## underdense amorphous InGaZnO₄ of density 5.53 g/cm³, In atom (bonded to 6 O; 3.62 Å from the defect) at an O vacancy holding two H (charge +2; as one H on metal and a hydroxyl; the missing O was bonded to 2 In and 2 Zn; nearest metals In at 1.9 Å, In at 2.1 Å, Zn at 2.4 Å, Zn at 3.1 Å and Ga at 3.6 Å)
DFT-r2SCAN results
remark: not checked against measurements; a learned potential made the glass; without the cell's charged background, about 0.2 eV higher per unit of positive charge; with the core hole its sign may differ
In 1s XPS binding energy shift (initial-state approximation) referenced to the mean of all In sites in the defect-free film: 0.03 eV
change in the atom's initial-state In 1s binding energy on introducing the defect: 0.27 eV